DFT results

When Mn₆NiZnC₂ [Fm3̄m, no. 225] is calculated with r²SCAN, the largest site-resolved magnetic moment is 2.94 μB, the saturation magnetization is 1.91 T, the magnitude of the spin polarization at the Fermi level is 28 % and the energy of the lowest non-ferromagnetic order relative to the ferromagnetic state is 18 meV per magnetic atom.